Calculated properties

Calculations on a Br dopant on an As site in ordered Ga0.875Al0.125As in No. 216 (an ordered alloy, on the 16e site with 4 Ga neighbours at a mean 2.46 Å) with DFT-HSE06 yield a distance from the Br atom to its nearest neighbour, Ga (charge +2) of 2.73 Å, a displacement of the Br atom from the lattice site (charge +2) of 0.04 Å, a distance from the Br atom to its nearest neighbour, Ga (charge +1) of 2.73 Å and a displacement of the Br atom from the lattice site (charge +1) of 0.05 Å.